* GaN (P63mc), perfect basal screw dislocation, Burgers vector 1/3⟨11-20⟩, line along ⟨11-20⟩, core structure: shuffle set, in the middle of a six-membered ring, dipole array with cores 16 Å apart: dielectric-dependent r2SCAN hybrid on r2SCAN geometries (remark: not checked against measurements) line energy (core and elastic parts) 1.444 eV/Å
* isolated Nb⁰–Nb⁰ atom pair, lowest-lying state found, measured from the free-atom dissociation limit: scalar-relativistic MP2 (remark: not checked against measurements) interaction energy (1.1 Å apart) 107.0 eV, interaction energy (1.2 Å apart) 61.93 eV, interaction energy (1.3 Å apart) 33.89 eV
* α-aluminium oxide (R-3c), phosphorus-for-aluminum substitution (P_Al), total spin moment of 1 μB in the +1 charge state and 0 μB in the 0 charge state: DD-r2SCAN (remark: one charge is never the lowest (negative U)) transition level above valence band (+1/0) 5.55 eV, transition level below conduction band (+1/0) 4.60 eV
* the aqueous cleavage of the Hf-O bond of Hf(OH)3-OTi(OH)3 (a cluster model of doped or mixed HfO2) by H3PO4, 3 further explicit waters, etchant at 1 mol/L, a path on which the metal first binds the new group: r2SCAN-D4/SMD//B3LYP-D4 (remark: this method missed its lab check; the metal has fewer neighbors than in many solids, so may react far more easily than its film; the metal may hold too few waters; ωB97M-V's barriers on metals are below measured ones; forms with a further bridge, which can be much lower, were left out) Gibbs energy barrier at 25 °C (largest rise from the reactants or any minimum reached first) 76.2 kJ/mol, log10 of the Eyring rate per bond in s⁻¹ (25 °C, 1 mol/L of etchant) -0.6